Calculated properties

Crystal & Symmetry & System & Method & Remark & CBM depth below vacuum [eV] \\
\hline
LiCaMgSiN3 & C2/m & (11-2) surface, ending in Li over MgSiN, from the bulk band edges & DFT-HSE06 & - & -0.41 \\
monoclinic PbTiO$_{3}$ & #11 & (100) facet, Pb-terminated, with O beneath, from the bulk band edges & DFT-HSE06 & - & 1.59 \\
triclinic TiSn$_{4}$O$_{10}$ & #2 & (-112) facet, terminated by 5 O, with Ti$_{2}$Sn$_{8}$O$_{10}$ beneath, from the bulk band edges & DFT-r2SCAN & - & 5.52 \\
BaMgCoF6 & C2/c & (112) surface, ending in 4 F over MgCo, from the bulk band edges & DFT-HSE06 & - & 1.67 \\
monoclinic Tb$_{4}$N$_{2}$Se$_{3}$ & #12 & (31-2) facet, N-terminated, with Tb$_{4}$Se$_{3}$ beneath, from the bulk band edges & DFT-HSE06 & 4f levels left out & 2.86 \\
BaGd2O4 & Fd-3m & (111) surface, ending in half a plane of Gd over Ba, from the bulk band edges & DFT-HSE06 & - & -1.87 \\
orthorhombic Sr$_{3}$SbP & #62 & (100) facet, terminated by 2 Sr, with Sb beneath, from the bulk band edges & DFT-HSE06 & - & 0.99 \\
hexagonal KLiBeF$_{4}$ & #173 & (10-10) facet, LiBeF$_{2}$-terminated, with F beneath, from the bulk band edges & DFT-HSE06 & - & 0.98 \\
monoclinic C$_{6}$H$_{8}$ClCuN$_{2}$ & #15 & (100) facet, H$_{2}$Cl-terminated, with 2 C beneath, from the bulk band edges & r2SCAN+rVV10 & - & 3.99 \\
Al5C3N & P63/mmc & (10-12) surface, ending in half a plane of Al over Al, half a plane of N, C, half a plane of Al and Al, from the bulk band edges & DFT-HSE06 & - & 1.89 \\
orthorhombic In$_{2}$W$_{3}$O$_{12}$ & - & (010) facet, terminated by 4 O, with W and 2 W beneath, from the bulk band edges & DFT-HSE06 & - & 5.02 \\
triclinic V$_{4}$OF$_{11}$ & #1 & (010) facet, terminated by 2 F, with V$_{2}$OF beneath, from the bulk band edges & r2SCAN+U & - & 6.28 \\
BaNd2CoO5 & Immm & (013) surface, ending in CoO over O, from the bulk band edges & DFT-HSE06 & 4f levels left out & 1.74 \\
Cu2InAlS4 & I-4 & (101) surface, ending in S over In, S and Al, from the bulk band edges & DFT-HSE06 & - & 4.04 \\
Ba3As4 & Fdd2 & (101) surface, ending in 2 As over 3 Ba, from the bulk band edges & r2SCAN+rVV10 & - & 3.08 \\
CdI2-type CoBr$_{2}$ & - & (10-10) facet, Br-terminated, with Co beneath, from the bulk band edges & r2SCAN+U+rVV10 & - & 4.70 \\